Relaxed structures from a DFT study of these cases:
- an O vacancy with added H near the interface of amorphous SiO2 on amorphous InGaZnO4
- an O vacancy near the interface of amorphous SiO2 on amorphous InGaZnO4

They can include metastable forms and reference structures, such as a clean host or a free molecule. Learned potentials proposed many of the starting structures, and made any amorphous part.

A periodic cell (Ga20HIn20O149Si35Zn20, charge +3), relaxed in HSE06:
245
Lattice="11 0 0 0 11 0 0 0 26.3236" pbc="T T T"
O 4.572 2.223 0.017
O 7.019 1.681 0.119
Si 9.688 10.267 0.115
O 6.162 4.306 0.214
O 6.622 7.499 0.276
O 8.036 10.106 0.327
Zn 9.003 2.023 0.466
O 1.456 7.329 0.501
Ga 6.355 0.005 0.559
O 10.268 0.663 0.687
O 1.952 10.173 0.667
O 2.083 2.383 0.751
O 10.255 9.002 0.957
Zn 0.044 5.997 1.105
In 5.268 6.171 1.221
In 8.351 8.062 1.236
In 7.895 4.633 1.336
O 9.143 6.191 1.321
In 1.298 0.759 1.842
Ga 0.963 8.627 1.898
Zn 2.407 3.748 2.182
O 8.877 3.038 2.286
O 0.678 4.609 2.346
O 3.839 5.104 2.34
Zn 4.45 9.403 2.344
O 5.998 10.689 2.288
O 6.527 5.265 2.832
O 2.656 8.489 2.78
O 5.158 7.618 2.907
O 3.263 0.047 3.003
O 0.1 7.322 3.025
O 5.882 2.544 3.073
Ga 10.482 3.444 3.13
O 0.64 10.159 3.121
O 8.134 8.597 3.217
O 0.374 1.888 3.345
Ga 4.956 4.075 3.511
Zn 3.409 6.842 3.456
Zn 7.672 2.291 3.665
O 3.247 2.863 3.71
Zn 6.788 7.085 3.796
Zn 7.263 10.187 3.824
In 4.871 0.96 3.887
Ga 2.258 9.916 4.098
Zn 0.62 5.771 4.171
O 8.437 0.664 4.408
In 9.78 8.016 4.5
In 10.608 0.458 4.706
O 10.189 4.364 4.692
O 2.43 6.052 4.885
O 5.662 10.291 4.891
O 8.181 6.758 5.049
Ga 2.624 2.141 5.298
O 4.886 4.575 5.318
O 1.801 0.46 5.385
O 7.324 3.048 5.514
O 2.829 8.932 5.568
O 10.503 9.597 5.567
In 8.221 4.901 5.737
O 4.386 1.775 5.885
O 0.131 6.891 5.957
Zn 4.928 9.112 6.196
Ga 3.292 4.955 6.253
Ga 1.923 7.457 6.337
O 10.233 1.733 6.363
O 1.933 3.54 6.35
In 8.127 1.287 6.538
Zn 10.896 3.572 6.483
Ga 5.654 3.382 6.634
O 6.197 7.916 7.078
O 9.544 4.822 7.346
In 2.073 10.385 7.274
O 8.271 10.413 7.349
O 3.09 6.393 7.354
O 6.768 4.779 7.482
Zn 10.139 9.643 7.477
O 6.215 1.711 7.607
Ga 10.282 6.558 7.601
Ga 4.535 0.918 7.716
O 4.209 10.104 7.719
O 4.11 3.852 7.816
O 1.494 8.47 7.922
Ga 7.541 8.835 7.902
O 2.743 1.27 8.038
O 9.208 7.963 8.025
Ga 2.417 3.021 8.383
O 0.353 10.815 8.436
Zn 10.446 1.517 8.488
O 8.584 2.226 8.485
Zn 5.723 6.684 8.474
O 0.558 3.18 8.743
Ga 7.991 4.005 8.684
O 0.532 6.013 8.814
In 2.348 7.012 9.328
Ga 6.769 1.513 9.469
O 4.343 7.706 9.553
O 6.936 9.211 9.62
O 5.006 0.758 9.712
Ga 10.823 4.578 9.741
Zn 4.822 4.091 9.806
O 6.622 3.346 9.888
O 8.999 4.919 9.937
In 4.823 9.65 9.898
Zn 0.93 9.744 10.134
O 3.117 3.028 10.172
O 6.349 6.195 10.356
O 3.567 5.556 10.509
O 2.871 10.187 10.819
O 7.68 0.798 10.863
O 10.325 10.541 10.858
O 1.403 8.031 10.996
In 8.399 9.795 10.968
In 3.181 1.19 11.084
Ga 7.984 5.908 11.199
Ga 4.821 6.758 11.304
O 0.595 4.989 11.354
O 9.829 2.606 11.457
Zn 2.429 4.308 11.499
O 9.03 7.344 11.634
In 7.804 2.697 11.88
Ga 10.652 1.017 11.952
O 4.845 8.563 12.046
O 1.351 1.705 12.051
O 5.767 2.523 12.307
In 0.198 6.952 12.316
O 7.617 4.697 12.536
Zn 10.639 3.903 12.691
In 2.791 8.981 12.795
O 7.667 9.554 12.87
O 4.657 5.78 13.014
O 3.677 1.189 13.122
O 2.286 6.925 13.325
O 2.555 4.237 13.434
O 9.999 0.101 13.455
Si 5.207 1.593 13.539
Zn 8.599 7.933 13.534
O 10.269 5.576 13.64
O 10.487 8.438 13.645
Ga 5.852 9.244 13.557
O 6.009 0.186 13.681
O 1.439 10.182 13.766
Zn 7.982 0.251 13.875
In 6.039 4.309 13.909
Si 3.216 5.691 13.851
O 8.321 2.159 14.04
In 2.012 2.156 14.077
O 10.948 2.722 14.181
Si 10.907 9.913 14.156
O 6.759 7.791 14.385
O 4.192 9.265 14.549
O 5.249 2.611 14.759
Si 9.562 2.591 15.028
Si 9.857 5.516 15.207
O 3.581 5.71 15.418
O 6.479 5.368 15.531
O 8.767 6.712 15.457
O 9.209 4.081 15.569
Si 7.118 6.797 15.635
O 10.41 10.017 15.704
O 2.204 2.108 16.044
O 0.188 5.743 16.074
Si 4.17 9.763 16.116
O 9.815 1.552 16.233
O 5.5 10.655 16.326
O 2.887 10.63 16.519
O 7.987 10.807 16.564
Si 9.602 0.011 16.686
Si 3.763 5.133 16.93
O 4.608 3.784 16.973
O 6.729 7.496 17.029
O 4.29 8.532 17.143
Si 2.605 1.091 17.197
Si 6.602 0.224 17.339
O 6.435 1.822 17.534
O 2.271 4.867 17.494
Si 0.78 5.46 17.536
O 4.561 6.139 17.917
Si 5.34 7.538 17.861
Si 5.097 2.642 17.973
O 3.899 1.559 18.08
O 10.089 10.711 18.183
O 1.426 0.918 18.285
O 10.809 4.451 18.343
O 0.842 6.893 18.275
O 6.495 10.541 18.806
Si 0.055 0.67 19.057
O 10.187 2.019 19.231
O 5.802 8.046 19.335
O 5.442 3.385 19.394
Si 10.581 3.51 19.625
Si 1.257 7.28 19.762
O 2.785 7.825 19.852
Si 5.912 9.551 19.927
O 0.276 8.437 20.282
O 3.28 4.519 20.422
O 4.396 9.88 20.428
O 0.358 0.047 20.514
O 0.931 3.395 20.512
O 9.434 4.129 20.57
Si 4.814 4.121 20.662
O 1.13 6.002 20.754
Si 3.412 8.751 21.018
Si 1.823 4.586 21.079
O 5.535 5.528 21.151
O 6.794 9.618 21.286
Si 0.649 9.663 21.259
O 2.19 9.502 21.759
O 4.887 3.129 21.945
Si 8.74 4.326 21.974
O 8.325 5.907 22.049
O 7.484 3.338 22.117
O 4.204 7.749 22.071
O 6.241 0.988 22.39
Si 5.058 6.422 22.394
O 10.744 9.525 22.564
Si 6.823 10.511 22.644
Si 6.196 2.555 22.679
O 1.91 4.443 22.687
O 8.393 10.727 23.003
O 9.691 4.072 23.298
Si 7.974 6.766 23.348
O 6.321 6.976 23.355
O 4.261 5.48 23.454
O 8.671 8.191 23.52
Si 9.454 9.621 23.46
Si 2.834 4.881 23.898
O 6.051 9.871 23.905
O 6.09 2.877 24.266
O 2.09 6.179 24.611
O 8.389 5.897 24.651
Si 9.458 4.673 24.778
O 2.922 3.59 24.883
H 0.562 5.628 24.913
O 2.756 8.893 24.948
O 10.026 10.049 24.902
O 2.861 0.75 25.114
In 5.543 8.342 25.059
O 10.856 5.215 25.45
Si 2.535 7.389 25.622
Si 3.056 2.243 25.778
Si 3.045 10.277 25.809
Si 5.986 2.847 25.856
O 8.874 3.682 25.894
O 4.086 7.07 26.024
O 4.655 10.08 26.317

A periodic cell (Ga20In20O149Si35Zn20, charge +2), relaxed in r2SCAN:
244
Lattice="11 0 0 0 11 0 0 0 26.3236" pbc="T T T"
O 7.009 1.679 0.149
O 4.562 2.246 0.085
O 4.66 10.085 0.059
Si 9.683 10.279 0.128
O 6.136 4.326 0.218
O 6.687 7.464 0.278
O 8.035 10.093 0.344
Zn 9.025 2.044 0.426
O 1.464 7.33 0.512
Ga 6.371 0.008 0.6
O 10.258 0.674 0.721
O 1.952 10.189 0.688
O 2.066 2.404 0.784
Zn 0.128 5.811 0.766
O 10.276 9.016 0.958
In 7.936 4.669 1.248
In 5.286 6.176 1.222
In 8.426 8.01 1.256
O 9.276 6.159 1.381
In 1.282 0.779 1.853
Ga 0.946 8.591 1.901
Zn 2.417 3.774 2.188
O 8.899 3.059 2.256
O 0.709 4.671 2.337
Zn 4.421 9.415 2.262
O 6.003 10.687 2.333
O 3.854 5.125 2.355
O 6.578 5.283 2.837
O 2.659 8.497 2.772
O 5.167 7.652 2.915
O 3.281 0.051 3.014
O 5.909 2.559 3.059
Ga 10.496 3.499 3.09
O 0.107 7.421 3.127
O 0.633 10.187 3.141
O 8.148 8.609 3.226
O 0.411 1.952 3.377
Ga 5.003 4.102 3.497
Zn 3.424 6.858 3.456
Zn 7.704 2.308 3.626
O 3.278 2.879 3.698
Zn 6.792 7.116 3.801
Zn 7.268 10.184 3.834
In 4.895 0.972 3.893
Zn 0.623 5.818 4.088
Ga 2.262 9.913 4.085
O 8.455 0.678 4.389
In 9.772 8.061 4.565
In 10.625 0.481 4.702
O 10.178 4.405 4.671
O 2.419 6.072 4.874
O 5.747 10.381 5.002
O 8.143 6.822 5.116
Ga 2.615 2.164 5.261
O 4.898 4.606 5.309
O 1.812 0.481 5.389
O 7.313 3.058 5.502
O 2.835 8.942 5.573
O 10.528 9.638 5.637
In 8.217 4.917 5.683
O 4.372 1.808 5.902
O 0.117 6.89 5.987
Ga 3.288 4.975 6.225
Zn 4.924 9.116 6.174
O 1.928 3.551 6.347
Ga 1.903 7.468 6.333
O 10.229 1.765 6.362
Zn 10.892 3.605 6.433
In 8.111 1.276 6.508
Ga 5.645 3.393 6.621
O 6.172 7.907 7.058
O 9.518 4.812 7.34
O 3.083 6.404 7.344
In 2.072 10.401 7.264
O 8.26 10.422 7.394
O 6.745 4.812 7.492
Zn 10.13 9.657 7.534
O 6.224 1.723 7.6
Ga 10.262 6.551 7.617
Ga 4.545 0.922 7.707
O 4.215 10.105 7.712
O 4.114 3.881 7.814
O 1.489 8.486 7.946
Ga 7.52 8.82 7.883
O 2.757 1.27 8.101
O 9.197 7.966 8.056
Ga 2.424 3.042 8.365
Zn 5.725 6.614 8.421
O 0.359 10.849 8.44
Zn 10.449 1.543 8.451
O 8.584 2.223 8.486
O 0.567 3.183 8.745
Ga 8.004 4.019 8.658
O 0.518 6.014 8.832
In 2.356 7 9.321
Ga 6.819 1.493 9.451
O 4.367 7.678 9.523
O 6.933 9.167 9.617
O 5.041 0.754 9.71
Zn 4.848 4.103 9.802
Ga 10.825 4.562 9.755
O 6.643 3.337 9.886
O 9 4.925 9.938
In 4.835 9.634 9.872
Zn 0.953 9.73 10.085
O 3.14 3.053 10.161
O 6.344 6.159 10.346
O 3.557 5.553 10.516
O 2.872 10.171 10.782
O 10.346 10.493 10.845
O 7.704 0.77 10.876
In 8.422 9.725 10.949
In 3.184 1.185 11.01
O 1.42 8.037 11
Ga 7.981 5.915 11.195
Ga 4.824 6.754 11.288
O 9.839 2.623 11.419
O 0.605 4.984 11.364
Zn 2.437 4.289 11.502
O 9.023 7.367 11.618
In 7.803 2.718 11.844
Ga 10.646 1.011 11.884
O 1.346 1.705 11.996
O 4.849 8.561 12.027
O 5.761 2.541 12.309
In 0.212 6.949 12.313
O 7.634 4.713 12.548
Zn 10.643 3.9 12.688
In 2.783 8.995 12.766
O 7.672 9.537 12.867
O 4.655 5.778 13.009
O 3.67 1.148 13.07
O 2.276 6.925 13.331
O 9.993 0.123 13.415
O 2.548 4.224 13.433
Si 5.186 1.578 13.518
Zn 8.601 7.924 13.544
Ga 5.849 9.237 13.543
O 10.268 5.58 13.638
O 10.489 8.45 13.628
O 6.007 0.178 13.651
Zn 7.98 0.269 13.774
Si 3.21 5.684 13.845
O 1.436 10.222 13.758
In 6.023 4.282 13.901
In 1.998 2.102 14.039
O 8.298 2.169 14.023
Si 10.896 9.936 14.13
O 10.937 2.714 14.171
O 6.736 7.764 14.359
O 4.184 9.261 14.536
O 5.196 2.579 14.756
Si 9.545 2.589 15.015
Si 9.849 5.517 15.207
O 3.578 5.71 15.415
O 8.754 6.717 15.447
O 6.478 5.341 15.531
O 9.195 4.081 15.559
Si 7.095 6.784 15.621
O 10.386 10.031 15.676
O 2.198 2.127 16.016
O 0.173 5.742 16.088
Si 4.158 9.768 16.105
O 9.788 1.554 16.227
O 5.49 10.661 16.312
O 2.871 10.643 16.491
O 7.975 10.785 16.603
Si 9.586 0.01 16.685
Si 3.752 5.12 16.925
O 4.625 3.787 16.961
O 6.693 7.492 17.01
O 4.264 8.544 17.146
Si 2.597 1.108 17.174
Si 6.583 0.22 17.348
O 6.434 1.823 17.539
O 2.261 4.814 17.475
Si 0.778 5.432 17.547
O 4.527 6.141 17.918
Si 5.311 7.54 17.861
Si 5.096 2.648 17.978
O 3.893 1.563 18.062
O 10.108 10.697 18.17
O 1.417 0.946 18.262
O 0.885 6.864 18.288
O 10.797 4.432 18.354
O 6.438 10.542 18.817
Si 0.062 0.665 19.055
O 10.172 2 19.239
O 5.787 8.038 19.333
O 5.418 3.397 19.4
Si 10.555 3.497 19.646
Si 1.266 7.247 19.789
O 2.804 7.764 19.92
Si 5.887 9.538 19.947
O 0.287 8.428 20.27
O 3.248 4.527 20.418
O 0.394 0.032 20.502
O 0.904 3.376 20.535
O 4.374 9.85 20.471
O 9.382 4.109 20.562
Si 4.782 4.125 20.679
O 1.08 5.976 20.777
Si 1.799 4.569 21.113
Si 3.414 8.708 21.088
O 5.521 5.521 21.178
Si 0.644 9.645 21.267
O 6.79 9.608 21.294
O 2.172 9.459 21.806
O 4.834 3.108 21.943
Si 8.718 4.304 21.994
O 7.421 3.356 22.119
O 8.333 5.899 22.084
O 4.235 7.736 22.145
O 6.213 0.984 22.369
Si 5.07 6.382 22.463
O 10.696 9.528 22.543
Si 6.149 2.55 22.689
O 1.906 4.421 22.71
Si 6.799 10.513 22.652
O 8.364 10.739 23.031
O 9.675 3.989 23.275
Si 8.022 6.733 23.415
O 6.348 6.916 23.43
O 4.261 5.42 23.483
Si 9.43 9.63 23.48
O 8.634 8.209 23.56
Si 2.78 4.913 23.945
O 6.003 9.885 23.908
O 6.026 2.837 24.282
O 2.146 6.275 24.568
O 8.546 5.894 24.688
Si 9.584 4.593 24.79
O 2.92 3.625 24.935
O 10.029 10.082 24.909
O 2.768 8.935 24.959
O 2.878 0.779 25.143
In 5.574 8.335 25.076
O 10.984 4.901 25.446
Si 2.539 7.42 25.62
Si 3.053 2.277 25.815
O 8.723 3.622 25.801
Si 3.052 10.303 25.834
Si 5.976 2.848 25.88
O 4.098 7.132 26.076

A periodic cell (Ga20In20O149Si35Zn20, charge +2), relaxed in HSE06:
244
Lattice="11 0 0 0 11 0 0 0 26.3236" pbc="T T T"
O 4.668 10.101 0.028
O 6.99 1.682 0.141
O 4.554 2.256 0.054
Si 9.661 10.27 0.113
O 6.128 4.327 0.207
O 6.679 7.458 0.287
O 8.02 10.097 0.342
Zn 9.001 2.053 0.408
O 1.454 7.347 0.514
Ga 6.353 0.012 0.589
O 10.242 0.677 0.663
Zn 0.113 5.815 0.737
O 1.978 10.209 0.692
O 2.067 2.394 0.777
O 10.259 9.034 0.972
In 7.923 4.685 1.225
In 5.27 6.175 1.223
O 9.256 6.172 1.34
In 8.416 8.018 1.254
In 1.238 0.777 1.815
Ga 0.928 8.591 1.916
O 8.88 3.086 2.244
Zn 2.398 3.77 2.182
O 0.692 4.678 2.325
Zn 4.413 9.419 2.291
O 5.997 10.694 2.321
O 3.843 5.123 2.352
O 6.559 5.281 2.806
O 2.632 8.502 2.788
O 5.147 7.645 2.906
O 3.293 0.044 3.042
O 5.884 2.556 3.093
Ga 10.48 3.512 3.077
O 0.076 7.429 3.134
O 0.63 10.205 3.129
O 8.129 8.599 3.219
O 0.362 1.943 3.329
Zn 3.406 6.858 3.448
Ga 4.965 4.091 3.502
Zn 7.693 2.341 3.626
O 3.249 2.895 3.708
Zn 6.787 7.095 3.774
Zn 7.277 10.201 3.811
In 4.899 0.958 3.907
Zn 0.613 5.829 4.084
Ga 2.245 9.927 4.087
O 8.441 0.705 4.389
In 9.747 8.061 4.563
In 10.611 0.501 4.688
O 10.181 4.408 4.666
O 2.406 6.084 4.881
O 5.75 10.366 4.983
O 8.14 6.804 5.095
Ga 2.62 2.161 5.271
O 4.878 4.604 5.314
O 1.787 0.494 5.389
O 7.319 3.084 5.51
O 2.808 8.962 5.581
O 10.466 9.662 5.601
In 8.231 4.926 5.708
O 4.372 1.801 5.892
O 0.112 6.928 5.997
Ga 3.27 4.979 6.225
Zn 4.933 9.137 6.186
O 1.929 3.552 6.347
Ga 1.899 7.481 6.342
O 10.22 1.776 6.351
Zn 10.893 3.614 6.428
In 8.11 1.3 6.504
Ga 5.646 3.413 6.625
O 6.184 7.936 7.086
O 9.533 4.843 7.343
In 2.066 10.413 7.264
O 3.053 6.398 7.351
O 8.245 10.459 7.403
O 6.753 4.816 7.496
Zn 10.114 9.692 7.503
O 6.213 1.742 7.595
Ga 10.265 6.582 7.622
Ga 4.538 0.936 7.701
O 4.208 10.122 7.712
O 4.107 3.876 7.815
Ga 7.526 8.856 7.901
O 9.197 7.997 8.047
O 1.51 8.505 7.961
O 2.751 1.28 8.068
Zn 10.449 1.56 8.443
Ga 2.421 3.039 8.369
O 0.351 10.854 8.435
O 8.577 2.241 8.47
Zn 5.75 6.651 8.453
O 0.569 3.204 8.744
Ga 7.993 4.021 8.667
O 0.51 6.052 8.848
In 2.36 7.015 9.325
Ga 6.795 1.516 9.443
O 4.363 7.692 9.539
O 6.929 9.198 9.63
O 5.029 0.76 9.701
Ga 10.829 4.589 9.743
Zn 4.829 4.089 9.794
O 6.633 3.348 9.886
O 9.002 4.91 9.941
In 4.821 9.647 9.863
Zn 0.945 9.726 10.096
O 3.126 3.035 10.168
O 6.361 6.189 10.361
O 3.57 5.558 10.509
O 7.698 0.797 10.847
O 2.881 10.181 10.794
O 10.34 10.499 10.861
In 3.189 1.185 11.047
O 1.427 8.031 11.017
In 8.403 9.79 10.951
Ga 7.992 5.899 11.203
Ga 4.83 6.756 11.294
O 0.6 4.98 11.361
O 9.842 2.591 11.457
Zn 2.437 4.306 11.494
O 9.046 7.325 11.641
Ga 10.662 0.994 11.93
In 7.815 2.697 11.859
O 1.359 1.681 12.035
O 4.841 8.552 12.045
O 5.784 2.52 12.307
In 0.208 6.941 12.32
O 7.633 4.688 12.541
Zn 10.647 3.889 12.693
In 2.789 8.969 12.776
O 7.67 9.543 12.855
O 4.664 5.767 13.009
O 3.688 1.176 13.091
O 2.292 6.911 13.332
O 10.008 0.091 13.444
O 2.564 4.222 13.428
Si 5.212 1.581 13.526
Zn 8.605 7.927 13.529
Ga 5.854 9.233 13.548
O 10.493 8.427 13.648
O 6.017 0.175 13.671
O 10.291 5.561 13.653
Zn 7.991 0.247 13.838
Si 3.224 5.676 13.848
O 1.446 10.17 13.769
In 6.042 4.291 13.9
O 8.329 2.149 14.034
In 2.021 2.133 14.055
O 10.957 2.705 14.182
Si 10.911 9.904 14.154
O 6.769 7.785 14.381
O 4.201 9.259 14.546
O 5.241 2.595 14.75
Si 9.569 2.575 15.024
Si 9.865 5.502 15.216
O 3.588 5.691 15.415
O 6.485 5.355 15.518
O 8.772 6.696 15.454
O 9.217 4.064 15.568
Si 7.122 6.784 15.628
O 10.399 10.008 15.697
O 2.225 2.095 16.02
O 0.182 5.733 16.1
Si 4.181 9.756 16.113
O 9.814 1.536 16.231
O 5.506 10.655 16.326
O 2.893 10.619 16.512
O 7.989 10.794 16.603
Si 9.603 10.998 16.695
Si 3.766 5.116 16.928
O 4.621 3.774 16.972
O 6.729 7.477 17.023
O 4.3 8.526 17.141
Si 2.614 1.084 17.183
Si 6.597 0.217 17.358
O 2.274 4.839 17.485
O 6.437 1.816 17.556
Si 0.786 5.438 17.558
O 4.556 6.132 17.91
Si 5.343 7.526 17.86
Si 5.096 2.638 17.989
O 3.901 1.549 18.073
O 10.114 10.689 18.182
O 1.429 0.923 18.26
O 0.869 6.871 18.295
O 10.819 4.429 18.364
O 6.465 10.53 18.82
Si 0.076 0.656 19.056
O 10.194 1.993 19.23
O 5.81 8.028 19.331
O 5.41 3.385 19.408
Si 10.562 3.489 19.647
Si 1.261 7.25 19.793
O 2.797 7.768 19.909
Si 5.903 9.527 19.942
O 0.289 8.426 20.29
O 3.24 4.499 20.437
O 0.411 0.029 20.501
O 9.373 4.086 20.546
O 4.388 9.835 20.452
O 0.894 3.374 20.557
Si 4.774 4.102 20.69
O 1.088 5.973 20.77
Si 1.792 4.566 21.123
Si 3.422 8.703 21.071
O 5.507 5.498 21.184
Si 0.664 9.649 21.27
O 6.795 9.601 21.29
O 2.193 9.463 21.794
O 4.835 3.081 21.946
Si 8.703 4.274 21.975
O 7.422 3.308 22.091
O 8.302 5.861 22.051
O 4.237 7.725 22.122
O 6.203 0.956 22.398
Si 5.061 6.372 22.457
O 10.73 9.552 22.555
Si 6.151 2.525 22.686
O 1.887 4.442 22.719
Si 6.81 10.491 22.653
O 8.377 10.725 23.011
O 9.653 3.974 23.261
Si 8.015 6.718 23.368
O 6.343 6.904 23.416
O 4.244 5.428 23.481
O 8.648 8.185 23.465
Si 9.436 9.608 23.451
O 6.04 9.84 23.907
Si 2.766 4.925 23.951
O 6.044 2.844 24.271
O 8.547 5.902 24.648
O 2.145 6.283 24.588
Si 9.571 4.596 24.766
O 2.898 3.63 24.931
O 9.997 10.016 24.904
O 2.759 8.945 24.963
O 2.871 0.785 25.128
In 5.582 8.317 25.083
O 10.968 4.903 25.419
Si 2.533 7.437 25.629
Si 3.042 2.28 25.8
O 8.713 3.64 25.79
Si 3.059 10.315 25.826
Si 5.97 2.856 25.864
O 4.092 7.151 26.084

A periodic cell (Ga20In20O150Si35Zn20), relaxed in r2SCAN:
245
Lattice="11 0 0 0 11 0 0 0 26.3236" pbc="T T T"
O 4.536 10.153 0.022
In 8.567 4.701 0.117
Si 9.915 10.139 0.081
O 7.04 1.613 0.185
O 4.671 2.145 0.331
O 8.319 9.92 0.254
O 6.424 4.272 0.398
O 6.784 7.485 0.378
Zn 8.943 1.699 0.497
O 1.693 7.232 0.618
O 1.967 2.422 0.732
O 1.952 10.161 0.74
O 10.415 0.534 0.759
Ga 5.581 0.578 0.759
Zn 0.261 5.882 0.826
O 10.529 8.851 0.876
In 5.519 6.094 1.22
O 9.352 6.12 1.349
In 8.574 8.028 1.256
In 1.308 0.788 1.884
Ga 1.074 8.584 1.909
O 8.984 3.129 1.978
Zn 2.602 3.726 2.078
O 0.875 4.668 2.319
Zn 4.464 9.349 2.33
O 5.883 10.727 2.319
O 4.063 5.085 2.352
Ga 10.527 3.535 2.894
O 5.25 7.587 2.904
O 2.738 8.497 2.86
O 3.246 0.088 3.067
O 5.9 2.535 3.111
O 0.167 7.422 3.125
O 8.192 8.655 3.221
O 0.632 10.172 3.173
Zn 7.76 2.428 3.323
O 0.408 1.994 3.381
Zn 3.507 6.79 3.437
O 6.74 5.235 3.52
Ga 5.156 4.146 3.623
O 3.273 2.867 3.689
Zn 7.282 10.27 3.692
Zn 6.845 7.229 3.931
In 4.856 1.002 3.992
Zn 0.668 5.801 4.034
Ga 2.239 9.937 4.123
O 8.423 0.801 4.248
O 10.143 4.431 4.503
In 9.831 8.109 4.537
In 10.571 0.518 4.649
O 2.425 6.106 4.867
O 5.803 10.391 4.988
Ga 2.505 2.189 5.2
In 8.133 4.955 5.25
O 8.229 6.987 5.298
O 1.723 0.504 5.408
O 4.752 4.552 5.405
O 7.215 3.103 5.564
O 2.787 8.978 5.626
O 10.501 9.699 5.644
O 4.215 1.762 5.941
O 0.11 6.913 5.988
Ga 3.151 4.947 6.241
Zn 4.881 9.184 6.152
O 10.137 1.796 6.312
O 1.795 3.546 6.322
Zn 10.747 3.647 6.29
In 8.006 1.313 6.398
Ga 1.863 7.492 6.36
Ga 5.601 3.459 6.687
O 6.068 7.925 7.03
O 9.331 4.834 7.17
In 1.987 10.44 7.263
O 8.155 10.461 7.32
O 2.974 6.375 7.372
Ga 10.102 6.543 7.52
Zn 10.021 9.709 7.506
O 6.124 1.751 7.59
O 6.542 4.888 7.607
Ga 4.445 0.963 7.719
O 4.158 10.139 7.703
Ga 7.451 8.823 7.792
O 3.979 3.848 7.857
O 1.477 8.534 8.016
O 9.133 8.008 8.064
O 2.664 1.247 8.227
Zn 10.359 1.591 8.367
O 8.494 2.252 8.423
Ga 2.324 3.031 8.398
Zn 5.653 6.581 8.378
O 0.249 10.883 8.423
Ga 7.947 4.07 8.533
O 0.488 3.196 8.768
O 0.382 6.058 8.779
In 2.282 6.973 9.325
Ga 6.782 1.511 9.396
O 4.315 7.66 9.507
O 6.876 9.176 9.544
O 5.003 0.754 9.723
Ga 10.762 4.605 9.722
Zn 4.791 4.086 9.778
In 4.78 9.628 9.802
O 6.603 3.342 9.877
O 8.933 4.913 9.881
Zn 0.906 9.681 10.005
O 3.075 3.054 10.203
O 6.31 6.191 10.371
O 3.501 5.556 10.529
O 7.684 0.773 10.817
In 8.373 9.722 10.85
O 2.823 10.146 10.764
O 10.323 10.421 10.865
In 3.132 1.162 10.98
O 1.381 8.015 11.013
Ga 7.945 5.905 11.163
O 0.548 4.986 11.344
Ga 4.782 6.756 11.272
O 9.805 2.588 11.418
Zn 2.385 4.293 11.518
O 9.008 7.339 11.604
In 7.763 2.736 11.76
Ga 10.611 0.97 11.857
O 1.304 1.661 12.009
O 4.803 8.55 12.027
O 5.747 2.555 12.316
In 0.164 6.936 12.316
O 7.634 4.706 12.534
Zn 10.592 3.88 12.665
In 2.741 8.978 12.726
O 7.613 9.538 12.772
O 4.625 5.772 13.014
O 3.641 1.159 13.055
O 2.243 6.917 13.347
O 9.967 0.107 13.417
Si 5.155 1.587 13.508
O 2.508 4.225 13.45
Zn 8.558 7.952 13.486
Ga 5.816 9.244 13.516
O 5.98 0.185 13.633
O 10.239 5.558 13.64
O 10.44 8.434 13.645
Zn 7.953 0.277 13.657
O 1.41 10.185 13.762
In 6.016 4.278 13.878
Si 3.185 5.681 13.855
In 1.966 2.098 14.035
O 8.268 2.16 13.995
Si 10.869 9.919 14.133
O 10.908 2.717 14.17
O 6.77 7.831 14.396
O 4.167 9.268 14.528
O 5.154 2.588 14.749
Si 9.506 2.575 14.994
Si 9.828 5.488 15.208
O 3.559 5.714 15.427
O 9.144 4.061 15.549
O 6.449 5.38 15.488
O 8.758 6.696 15.491
Si 7.105 6.801 15.632
O 10.387 10.03 15.686
O 2.164 2.112 16.022
O 0.176 5.653 16.071
Si 4.165 9.778 16.092
O 9.753 1.551 16.216
O 5.497 10.673 16.289
O 2.886 10.654 16.504
O 7.979 10.751 16.642
Si 9.582 0.009 16.689
Si 3.768 5.129 16.933
O 4.677 3.822 16.973
O 6.7 7.476 17.039
O 4.284 8.558 17.134
Si 2.607 1.117 17.187
Si 6.582 0.226 17.337
O 6.457 1.835 17.492
O 2.285 4.763 17.479
Si 0.8 5.386 17.529
O 4.513 6.17 17.932
Si 5.315 7.564 17.883
O 3.915 1.598 18.046
Si 5.137 2.665 17.974
O 0.941 6.844 18.205
O 10.128 10.724 18.17
O 1.458 0.933 18.31
O 10.821 4.429 18.383
O 6.391 10.591 18.815
Si 0.083 0.663 19.082
O 10.225 2.013 19.282
O 5.786 8.097 19.346
O 5.513 3.377 19.398
Si 10.593 3.514 19.698
Si 1.335 7.257 19.696
O 2.84 7.859 19.795
Si 5.883 9.598 19.977
O 0.303 8.4 20.147
O 3.36 4.429 20.429
O 4.372 9.894 20.516
O 0.361 10.989 20.521
O 0.96 3.411 20.563
O 9.41 4.12 20.598
Si 4.917 4.112 20.701
O 1.242 5.993 20.707
Si 1.912 4.578 21.108
O 5.602 5.548 21.138
Si 3.402 8.718 21.056
Si 0.593 9.563 21.229
O 6.826 9.729 21.283
O 2.122 9.401 21.778
O 5.065 3.137 21.979
Si 8.954 4.32 22.13
O 4.183 7.687 22.055
O 8.611 5.909 22.253
O 7.647 3.417 22.413
Si 5.154 6.441 22.419
O 10.581 9.313 22.426
O 6.432 1.059 22.532
O 2.047 4.482 22.707
Si 6.841 10.516 22.724
Si 6.32 2.623 22.864
O 10.156 3.902 23.133
O 6.421 7.091 23.243
O 8.383 10.54 23.209
O 4.409 5.453 23.478
Si 8.014 6.649 23.558
Si 9.513 9.469 23.591
O 5.86 9.868 23.821
O 8.774 8.049 23.894
Si 2.956 4.908 23.953
O 6.01 2.923 24.424
O 0.74 2.444 24.69
Si 10.519 3.529 24.675
O 2.265 6.198 24.66
O 7.968 5.68 24.78
O 3.064 3.604 24.934
O 10.353 10.028 24.852
O 2.714 8.89 24.983
O 2.718 0.759 25.101
In 5.787 8.493 25.237
Si 2.181 2.299 25.431
O 9.15 2.928 25.356
O 10.816 4.8 25.619
Si 2.695 7.38 25.669
Si 2.944 10.3 25.8
Si 6.001 2.849 26.03
O 4.269 7.171 26.087
